Task: estimate the r²SCAN+rVV10 result for C₁₅H₂₀N₄ [C2/m].
Answer: volume 7.4 Å³ per atom

Task: estimate the r²SCAN result for Ga₃Zn₄Ba₂Si [P4̄m2].
Answer: hyperbolic bandwidth 0.00 eV and avg. Im ε_inter for λ from 800 to 2500 nm 30

Q: What does r²SCAN+rVV10 give for SnAcRbS₃ [P2₁/m]?
A: The EFG tensor eigenvalue Vzz for Rb is -3.30 ×10²¹ V/m², the Rb-site field-gradient asymmetry parameter is 0.27, the modulus of the rubidium nuclear quadrupole coupling e²Qq/h is 10.7 MHz, the highest-frequency Rb NQR line is 5.39 MHz, the EFG tensor eigenvalue Vzz for Ac is 20.1 ×10²¹ V/m² and the Ac-site field-gradient asymmetry parameter is 0.80.

Task: estimate the r²SCAN+rVV10 result for Sn₃SrSe₄ [Pm].
Answer: compression modulus 33 GPa

Task: estimate the HSE result for IrFe₄Ta [F4̄3m].
Answer: calculated VBM–CBM gap 0.00 eV

Task: estimate the r²SCAN result for Fe₆ScP₄ [P6̄m2].
Answer: magnetic moment per atom 0.00 μB per atom

Task: estimate the r²SCAN result for CaNiSn2 [Cmcm].
Answer: worst-axis resistivity scaling figure of merit ρ0 × λ 20.5 ×10⁻¹⁶ Ω m²

Q: What does r²SCAN+U give for Na₂CoAsO₇C [P2₁/m]?
A: The electron effective mass along the b axis is 0.41 mₑ, the electron effective mass along an axis tilted 21 degrees from [101] is 16 mₑ and the electron effective mass along an axis tilted 9 degrees from [101̄] is 22 mₑ.

Task: estimate the r²SCAN+U result for WTaO₅ [C2/c].
Answer: volume 12.2 Å³ per atom

Task: estimate the HSE result for NiMn2Cl6 [C2/m].
Answer: calculated VBM–CBM gap 3.74 eV

Task: estimate the r²SCAN+U result for Tl2SrV3F12 [C2/m].
Answer: volume 15.6 Å³ per atom

Q: What does r²SCAN+rVV10 give for Ti₃MgS₆ [P3̄m1]?
A: The imaginary part of the dielectric constant due to interband transitions at 3 eV is 7.4 and the imaginary part of the dielectric constant due to interband transitions at 5 eV is 8.6.

Task: estimate the r²SCAN result for InMg₃ [Pmmm].
Answer: formation energy from the elements -0.08 eV per atom

Q: What does r²SCAN give for Mo₃W₁₃ [Amm2]?
A: The N(EF) with SOC is 0.39 per eV per atom.

Q: What does r²SCAN+rVV10 give for Mo₂Te₃Se [Pm]?
A: The Mo 4d contribution to N(EF) in states per eV per Mo atom is 0.30, the Te 5s contribution to N(EF) in states per eV per Te atom is 0.002, the Te 5p contribution to N(EF) in states per eV per Te atom is 0.18 and the Se 4p contribution to N(EF) in states per eV per Se atom is 0.070.

Q: What does r²SCAN give for RuSrO₄ [I4₁/a]?
A: The conduction-band density-of-states effective mass is 5.5 mₑ, the conduction-band effective DOS at room temperature is 3.3e+20 cm⁻³, the energy distance to the next-lowest conduction band with the same spin orientation is 0.00 eV, the hole eff. mass is 8.9 mₑ, the hole density-of-states effective mass is 10 mₑ and the NV (300 K) is 8.4e+20 cm⁻³.